| compound | space group | case | method | largest displacement magnitude among host-lattice atoms [Å] |
|---|---|---|---|---|
| triclinic ordered HfTa1.5Nb0.5C3 | P-1 | C_i^× defect, 24-atom simulation cell | DFT (r2SCAN) | 0.331 |
| Ba4PdZn3 | Pmm2 | neutral Zn vacancy (site 1 of 3), 32-atom cell | DFT (r2SCAN) | 0.223 |
| BaCoSi | P4/nmm | neutral Ba interstitial, 24-atom cell | DFT-PBEsol | 0.398 |
| Mg2Ir5B2As | P4/mbm | neutral Mg-on-Ir antisite (14-fold site), 40-atom cell | DFT (r2SCAN) | 0.123 |